compound, space group, functional, calculated band gap [eV]
Hg3BeSeTe3, Pmm2, HSE06, 0.59
Cu3AsSe3S, R3m, LDA, 0.00